Crystal, Symmetry, Case, Method, Remark, Electron work function [eV]
Cu2Te3Ti, "P2_1/m, No. 11", "free-standing 2D crystal, 1 monolayer", rVV10, -, 4.48
C4MoSi2W, "P3m1, No. 156", "(11-20) slab, 6.2 Å thick", r2SCAN meta-GGA, -, 4.72
Au3InSn, "Pmmn, No. 59", "(1 0 0) slab, 7.4 Å thick", DFT-LDA, -, 4.70
1T-SSeTi, "P3m1, No. 156", "free-standing 2D crystal, thickness of 2 layers", rev-vdW-DF2, doubtful, 5.65
IrRh3, "I4/mmm, No. 139", "(1 0 0) slab, 7.6 Å thick", MS-B86bl, -, 5.14
Ag3Pd4, "I4/mmm, No. 139", "(0 0 1) slab, 14.0 Å thick", r2SCAN meta-GGA, -, 4.31
As3TaW, "C2/m, No. 12", "(1 0 0) slab, 11.0 Å thick", HISS, -, 5.05
platinum monoboride (PtB), -, "(100) slab, about 8 Å thick, with cobalt in place of the outermost platinum", r2SCAN meta-GGA, -, 5.24
Pd5Ag2, C2/c, "(001) surface, 10.7 Å film", r2SCAN-L, -, 4.65
Co2NiSi3, -, "(11-20) film, about 8 Å thick ({110} on the underlying cubic axes)", r2SCAN meta-GGA, -, 4.90
B2Fe2N3Y3, "I4/mmm, No. 139", "(1 0 0) slab, 6.8 Å thick", DFT-LDA, -, 3.00
La2Pd6Sn, P-3m1, "(10-11) surface, 7.7 Å film", r2SCAN meta-GGA, -, 2.85